Calculated properties

crystal	case	theory	remark	result
amorphous Si3N4 with surface concentrations [F] = 4.3 nm⁻² and [NH] = 4.3 nm⁻²	etch step (*N)SiF3 + CF4(g) → *N(CF3) + SiF4(g) (CF4 breaking the last Si-N back bond; once the site has reacted with 2 HF), initial d(Si-F) = 1.57, 1.58, 1.58 Å and d(Si-N) = 1.67 Å at the reacting Si, 1.67 Å bond broken, cell area 1.16 nm²	HSE06-D3(BJ)//r2SCAN+rVV10	r2SCAN+rVV10 missed its lab check on barriers; a structure isn't fully relaxed; its edge-sharing tetrahedra may be unusually reactive; its electronic state is in doubt; one patch of a glass that a learned potential made; one site of one small amorphous model; the surface is metastable, as it has a lower form	energy barrier from the adsorbed reactants to the transition state 4.04 eV; transition-state energy relative to the separated reactants 3.78 eV; E_a,rev (from adsorbed products) 4.50 eV; ΔE_overall (maximum of later-state minus earlier-state energy, incl. desorption) 4.04 eV
bare Si(100), with buckled dimers (p(2×2))	etch step COF2(g) → COF (on 2 Si) + F (on 1 Si) (COF2 breaking its C-F bond), 1.18 nm² cell	RPBE//r2SCAN+rVV10	not checked against measurements; the path starts from an adduct; the saddle covers only a later part of the step	intrinsic activation energy (relative to the adsorbed reactant) 0.42 eV; transition-state energy relative to the separated reactants -0.35 eV
a-SiO2 at a surface coverage of 4.1 OH/nm²	reaction O-H* + Zr(NMe2)4 → O-Zr(NMe2)3* + HNMe2 (first ligand exchange), cell area 1.45 nm²	rev-vdW-DF2//r2SCAN+rVV10	r2SCAN+rVV10 missed its lab check on barriers; a higher saddle may lie on the way; a lower path may exist; one patch of a glass that a learned potential made; other bonds change too; the saddle covers only a later part of the step	forward energy barrier from the beginning of the minimum-energy path 0.29 eV; transition-state energy relative to the separated reactants -2.11 eV; effective activation barrier E_eff (maximum height of any state above any preceding state, desorption included) 0.89 eV
Ge(001)-(2×1), bare except at the reaction site	reaction SiCl3* → SiCl2* + Cl* (decomposition of an adsorbed fragment; the group's Cl moves to a surface Ge atom that is bonded to its site, and its Si atom bonds to a surface Ge atom that is bonded to its site) at neighbouring atoms of two dimers in one row (Ge-SiCl3 and Ge-Cl), 2.56 nm² supercell	HSE06-D3(BJ)//r2SCAN+rVV10	r2SCAN+rVV10 missed its lab check on barriers; a state with two lone dangling bonds may have a lower, spin-polarized form	forward activation energy 1.03 eV; reverse barrier height E_b,rev 0.62 eV
bare amorphous Al2O3	etch step CF4(g) → CF3 (on 1 Al and 1 O) + F (on 1 Al) (CF4 breaking its C-F bond), 1.11 nm² cell	HSE06-D3(BJ)//r2SCAN+rVV10	not checked against measurements; one patch of a glass that a learned potential made	energy barrier from the adsorbed reactants to the transition state 1.78 eV; transition-state energy relative to the separated reactants 1.57 eV; back-reaction barrier 3.88 eV; overall E_a (max. rise from any state to a later state) 1.78 eV